DFT results

At the transition-state theory on r2SCAN+rVV10 level, HfCl4 adsorbed on a full inhibitor layer of aniline (bound by aniline + OH* → C6H6N* + H2O; 4.2 per nm²), less one molecule per cell, on a-HfO$_2$ with a surface OH coverage of 6.7 per nm² (simulation cell cross-section 1.19 nm²) (remark: not checked against measurements; it binds more strongly between the inhibitors; one patch of a glass that a learned potential made; rates may be too high at low temperature; with estimated vibrations) shows an E$_a$(molecular desorption, 250 °C) in the Arrhenius rate law of 0.78 eV, a log10 of the attempt frequency for molecular desorption in s⁻¹ at 250 °C of 18.2, a 150 °C rate constant for desorption as the intact molecule, as log10(k/s⁻¹) of 8.9, a 250 °C rate constant for desorption as the intact molecule, as log10(k/s⁻¹) of 10.7 and a 350 °C rate constant for desorption as the intact molecule, as log10(k/s⁻¹) of 11.9.
According to transition-state theory on rev-vdW-DF2//r2SCAN+rVV10, bis(1-dimethylamino-2-propoxo)nickel adsorbed on bare ruthenium(0001) (simulation cell cross-section 1.57 nm²) (remark: this method missed its lab check on desorption; the adsorbed molecule has a nearly broken bond) has an E$_a$(molecular desorption, 250 °C) in the Arrhenius rate law of 2.78 eV, a 150 °C rate constant for desorption as the intact molecule, as log10(k/s⁻¹) of -14.7, a 250 °C rate constant for desorption as the intact molecule, as log10(k/s⁻¹) of -8.3, a 350 °C rate constant for desorption as the intact molecule, as log10(k/s⁻¹) of -4.0 and a 450 °C rate constant for desorption as the intact molecule, as log10(k/s⁻¹) of -1.0.
According to transition-state theory on r2SCAN+rVV10, MoCl5 adsorbed on a full inhibitor layer of 1,3-diisopropylimidazol-2-ylidene (bound by IiPr → C9H15N2* + ½ H2; 1.7 per nm²), less one molecule per cell, on bare TiN(100) (1.78 nm² cell) (remark: not checked against measurements; its electronic state is in doubt; with estimated vibrations) has an E$_a$(molecular desorption, 400 °C) in the Arrhenius rate law of 6.63 eV, a log10 of the attempt frequency for molecular desorption in s⁻¹ at 400 °C of 19.3, a 250 °C rate constant for desorption as the intact molecule, as log10(k/s⁻¹) of -44.6, a 400 °C rate constant for desorption as the intact molecule, as log10(k/s⁻¹) of -30.4 and a 550 °C rate constant for desorption as the intact molecule, as log10(k/s⁻¹) of -21.3.
According to transition-state theory on rev-vdW-DF2//r2SCAN+rVV10, (cyclopentadienyl)tris(dimethylamido)hafnium adsorbed on a full inhibitor layer of aniline (bound by aniline → C6H6N* + ½ H2; 2.7 per nm²) on bare tungsten(110) (simulation cell cross-section 1.48 nm²) (remark: not checked against measurements; with estimated vibrations) has an E$_a$(molecular desorption, 250 °C) in the Arrhenius rate law of 0.71 eV, a 150 °C rate constant for desorption as the intact molecule, as log10(k/s⁻¹) of 10.6 and a 250 °C rate constant for desorption as the intact molecule, as log10(k/s⁻¹) of 12.3.
According to transition-state theory on rev-vdW-DF2//r2SCAN+rVV10, MoCl5 adsorbed on dimerized Si(100)-(2×1) slab bearing one OH per dimer along one side of the row and one H per dimer along the other (simulation cell cross-section 1.18 nm²) (remark: not checked against measurements; a lower, reacted state exists; includes a surface proton's move) has an E$_a$(molecular desorption, 250 °C) in the Arrhenius rate law of 1.52 eV, a 150 °C rate constant for desorption as the intact molecule, as log10(k/s⁻¹) of 1.0, a 250 °C rate constant for desorption as the intact molecule, as log10(k/s⁻¹) of 4.5, a 350 °C rate constant for desorption as the intact molecule, as log10(k/s⁻¹) of 6.9 and a 450 °C rate constant for desorption as the intact molecule, as log10(k/s⁻¹) of 8.5.
According to transition-state theory on ωB97M-V//r2SCAN+rVV10, (cyclopentadienyl)tris(dimethylamido)zirconium adsorbed on a full inhibitor layer of (dimethylamino)trimethylsilane (bound by SiMe3(NMe2) + H* → SiC3H9* + C2H7N; 2.8 per nm²), less one molecule per cell, on amorphous SiO2 with 4.1 OH per nm² (1.45 nm² cell) (remark: not checked against measurements; one patch of a glass that a learned potential made; the slab has a lower form; with estimated vibrations) has an E$_a$(molecular desorption, 250 °C) in the Arrhenius rate law of 0.72 eV, a 150 °C rate constant for desorption as the intact molecule, as log10(k/s⁻¹) of 10.4 and a 250 °C rate constant for desorption as the intact molecule, as log10(k/s⁻¹) of 12.1.
At the transition-state theory on optB88-vdW//r2SCAN+rVV10 level, bis(ethylcyclopentadienyl)ruthenium adsorbed on clean NiSi(010) (Pnma setting, b the shortest axis) (simulation cell cross-section 1.13 nm²) (remark: not checked against measurements; crowded by its periodic images; the adsorbed molecule has a nearly broken bond; the slab has a lower form) shows an E$_a$(molecular desorption, 250 °C) in the Arrhenius rate law of 1.95 eV, a 150 °C rate constant for desorption as the intact molecule, as log10(k/s⁻¹) of -4.7, a 250 °C rate constant for desorption as the intact molecule, as log10(k/s⁻¹) of -0.2, a 350 °C rate constant for desorption as the intact molecule, as log10(k/s⁻¹) of 2.8 and a 450 °C rate constant for desorption as the intact molecule, as log10(k/s⁻¹) of 4.9.
According to transition-state theory on optB88-vdW//r2SCAN+rVV10, bis(acetylacetonato)dicarbonylruthenium adsorbed on bare cobalt(0001) (simulation cell cross-section 1.47 nm²) (remark: not checked against measurements; crowded by its periodic images; the adsorbed molecule has a nearly broken bond) has an E$_a$(molecular desorption, 250 °C) in the Arrhenius rate law of 1.80 eV, a 150 °C rate constant for desorption as the intact molecule, as log10(k/s⁻¹) of 0.2, a 250 °C rate constant for desorption as the intact molecule, as log10(k/s⁻¹) of 4.4, a 350 °C rate constant for desorption as the intact molecule, as log10(k/s⁻¹) of 7.1 and a 450 °C rate constant for desorption as the intact molecule, as log10(k/s⁻¹) of 9.1.
At the transition-state theory on r2SCAN+rVV10 level, bis(2,4-dimethylpentadienyl)ruthenium adsorbed on bare copper(111) (simulation cell cross-section 1.48 nm²) shows an E$_a$(molecular desorption, 250 °C) in the Arrhenius rate law of 1.10 eV, a log10 of the attempt frequency for molecular desorption in s⁻¹ at 250 °C of 17.1, a 150 °C rate constant for desorption as the intact molecule, as log10(k/s⁻¹) of 4.0, a 250 °C rate constant for desorption as the intact molecule, as log10(k/s⁻¹) of 6.5, a 350 °C rate constant for desorption as the intact molecule, as log10(k/s⁻¹) of 8.2 and a 450 °C rate constant for desorption as the intact molecule, as log10(k/s⁻¹) of 9.4.
According to transition-state theory on ωB97M-V//r2SCAN+rVV10, tetrakis(dimethylamido)hafnium adsorbed on a full inhibitor layer of phenol (bound by phenol → C6H5O* + H*; 1.7 per nm²) on NH$_2$/NH-terminated amorphous Si$_3$N$_4$ (4.3 NH$_2$/nm², 4.3 NH/nm²) (simulation cell cross-section 1.16 nm²) (remark: not checked against measurements; one patch of a glass that a learned potential made; the slab has a lower form; with estimated vibrations) has an E$_a$(molecular desorption, 250 °C) in the Arrhenius rate law of 1.13 eV, a 150 °C rate constant for desorption as the intact molecule, as log10(k/s⁻¹) of 5.6, a 250 °C rate constant for desorption as the intact molecule, as log10(k/s⁻¹) of 8.2 and a 350 °C rate constant for desorption as the intact molecule, as log10(k/s⁻¹) of 9.9.
At the transition-state theory on rev-vdW-DF2//r2SCAN+rVV10 level, methoxo(methyl)bis(methylcyclopentadienyl)hafnium adsorbed on amorphous Si2N2O with 1.7 NH2, 3.4 OH and 3.4 NH per nm² (1.18 nm² cell) (remark: not checked against measurements; one patch of a glass that a learned potential made; the slab has a lower form) shows an E$_a$(molecular desorption, 250 °C) in the Arrhenius rate law of 0.93 eV, a 150 °C rate constant for desorption as the intact molecule, as log10(k/s⁻¹) of 7.8, a 250 °C rate constant for desorption as the intact molecule, as log10(k/s⁻¹) of 9.9, a 350 °C rate constant for desorption as the intact molecule, as log10(k/s⁻¹) of 11.3 and a 450 °C rate constant for desorption as the intact molecule, as log10(k/s⁻¹) of 12.3.
At the transition-state theory on rev-vdW-DF2//r2SCAN+rVV10 level, MoCl5 adsorbed on a full inhibitor layer of FC6H4NH2 (bound by FC6H4NH2 → C6H5NF* + ½ H2; 2.6 per nm²) on bare molybdenum(110) (simulation cell cross-section 1.54 nm²) (remark: not checked against measurements; the adsorbed precursor is ionized, so this holds only at about one per cell; with estimated vibrations) shows an E$_a$(molecular desorption, 400 °C) in the Arrhenius rate law of 1.37 eV, a 250 °C rate constant for desorption as the intact molecule, as log10(k/s⁻¹) of 3.7, a 400 °C rate constant for desorption as the intact molecule, as log10(k/s⁻¹) of 6.6 and a 550 °C rate constant for desorption as the intact molecule, as log10(k/s⁻¹) of 8.5.
At the transition-state theory on optB88-vdW//r2SCAN+rVV10 level, MoO2Cl2 adsorbed on a full inhibitor layer of aniline (bound by aniline → C6H6N* + H*; 4.5 per nm²), less one molecule per cell, on bare C54-TiSi$_2$(001) slab (simulation cell cross-section 1.57 nm²) (remark: not checked against measurements; a ligand has nearly transferred in the adsorbed state; the slab has a lower form; with estimated vibrations) shows an E$_a$(molecular desorption, 400 °C) in the Arrhenius rate law of 2.34 eV, a 250 °C rate constant for desorption as the intact molecule, as log10(k/s⁻¹) of -3.3, a 400 °C rate constant for desorption as the intact molecule, as log10(k/s⁻¹) of 1.7 and a 550 °C rate constant for desorption as the intact molecule, as log10(k/s⁻¹) of 4.9.
At the transition-state theory on r2SCAN+rVV10 level, bis(ethylcyclopentadienyl)ruthenium adsorbed on a full inhibitor layer of (dimethylamino)trimethylsilane (bound by SiMe3(NMe2) + H* → SiC3H9* + C2H7N; 2.7 per nm²) on amorphous MoO3 with 4.1 OH per nm² (a model of molybdenum's native oxide) (1.46 nm² cell) (remark: not checked against measurements; one patch of a glass that a learned potential made; with estimated vibrations) shows an E$_a$(molecular desorption, 250 °C) in the Arrhenius rate law of 0.67 eV, a log10 of the attempt frequency for molecular desorption in s⁻¹ at 250 °C of 18.2, a 150 °C rate constant for desorption as the intact molecule, as log10(k/s⁻¹) of 10.3, a 250 °C rate constant for desorption as the intact molecule, as log10(k/s⁻¹) of 11.8 and a 350 °C rate constant for desorption as the intact molecule, as log10(k/s⁻¹) of 12.8.
According to transition-state theory on rev-vdW-DF2//r2SCAN+rVV10, tris(acetylacetonato)ruthenium adsorbed on hydroxylated monoclinic ZrO2(-111), with 4.5 bridging OH per nm² (1.33 nm² cell) (remark: not checked against measurements; a lower, reacted state exists) has an E$_a$(molecular desorption, 250 °C) in the Arrhenius rate law of 0.98 eV, a 150 °C rate constant for desorption as the intact molecule, as log10(k/s⁻¹) of 8.9, a 250 °C rate constant for desorption as the intact molecule, as log10(k/s⁻¹) of 11.1 and a 350 °C rate constant for desorption as the intact molecule, as log10(k/s⁻¹) of 12.7.
According to transition-state theory on optB88-vdW//r2SCAN+rVV10, H2O adsorbed on a full inhibitor layer of ethanol (bound by EtOH → C2H5O* + ½ H2; 4.2 per nm²) on bare platinum(111) (simulation cell cross-section 1.67 nm²) (remark: r2SCAN+rVV10 missed its lab check on layers' densities and losses) has an E$_a$(molecular desorption, 250 °C) in the Arrhenius rate law of 0.58 eV, a 150 °C rate constant for desorption as the intact molecule, as log10(k/s⁻¹) of 9.3, a 250 °C rate constant for desorption as the intact molecule, as log10(k/s⁻¹) of 10.6, a 350 °C rate constant for desorption as the intact molecule, as log10(k/s⁻¹) of 11.5 and a 450 °C rate constant for desorption as the intact molecule, as log10(k/s⁻¹) of 12.1.
According to transition-state theory on optB88-vdW//r2SCAN+rVV10, tricarbonyl(trimethylenemethane)ruthenium adsorbed on a full inhibitor layer of (dimethylamino)trimethylsilane (bound by SiMe3(NMe2) → SiC4H12N* + CH3*; 1.1 per nm²) on bare W-terminated WC(0001) (simulation cell cross-section 0.88 nm²) (remark: not checked against measurements; with estimated vibrations) has an E$_a$(molecular desorption, 250 °C) in the Arrhenius rate law of 3.32 eV, a 150 °C rate constant for desorption as the intact molecule, as log10(k/s⁻¹) of -19.3, a 250 °C rate constant for desorption as the intact molecule, as log10(k/s⁻¹) of -11.7 and a 350 °C rate constant for desorption as the intact molecule, as log10(k/s⁻¹) of -6.6.
According to transition-state theory on optB88-vdW//r2SCAN+rVV10, RuO4 adsorbed on La$_2$O$_3$(0001) (hexagonal, hydroxylated, 10.0 OH/nm²) (simulation cell cross-section 1.20 nm²) (remark: not checked against measurements; an electron probably moves on adsorption; its electronic state is in doubt; the slab has a lower form; the surface has many forms, and lower ones may exist) has an E$_a$(molecular desorption, 250 °C) in the Arrhenius rate law of 0.86 eV, a 150 °C rate constant for desorption as the intact molecule, as log10(k/s⁻¹) of 5.9, a 250 °C rate constant for desorption as the intact molecule, as log10(k/s⁻¹) of 7.9, a 350 °C rate constant for desorption as the intact molecule, as log10(k/s⁻¹) of 9.2 and a 450 °C rate constant for desorption as the intact molecule, as log10(k/s⁻¹) of 10.1.
According to transition-state theory on ωB97M-V//r2SCAN+rVV10, bis(acetylacetonato)dioxomolybdenum adsorbed on a full inhibitor layer of bis(dimethylamino)dimethylsilane (bound by SiMe2(NMe2)2 + H* → SiC4H12N* + C2H7N; 1.8 per nm²), less one molecule per cell, on amorphous Al2O3 with 7.2 OH per nm² (1.11 nm² cell) (remark: not checked against measurements; crowded by its periodic images; one patch of a glass that a learned potential made; the slab has a lower form; with estimated vibrations) has an E$_a$(molecular desorption, 250 °C) in the Arrhenius rate law of 2.01 eV, a 150 °C rate constant for desorption as the intact molecule, as log10(k/s⁻¹) of -2.5, a 250 °C rate constant for desorption as the intact molecule, as log10(k/s⁻¹) of 2.1 and a 350 °C rate constant for desorption as the intact molecule, as log10(k/s⁻¹) of 5.2.
According to transition-state theory on optB88-vdW//r2SCAN+rVV10, tricarbonyl(trimethylenemethane)ruthenium adsorbed on a full inhibitor layer of pyridine (bound by pyridine → pyridine*; 1.9 per nm²), less one molecule per cell, on disordered RuO$_2$ layer on Ru(0001), with 3.8 OH per nm² (a model of ruthenium's native oxide) (simulation cell cross-section 1.57 nm²) (remark: not checked against measurements; its electronic state is in doubt; one patch of a glass that a learned potential made; with estimated vibrations) has an E$_a$(molecular desorption, 250 °C) in the Arrhenius rate law of 1.18 eV, a 150 °C rate constant for desorption as the intact molecule, as log10(k/s⁻¹) of 4.1, a 250 °C rate constant for desorption as the intact molecule, as log10(k/s⁻¹) of 6.8 and a 350 °C rate constant for desorption as the intact molecule, as log10(k/s⁻¹) of 8.6.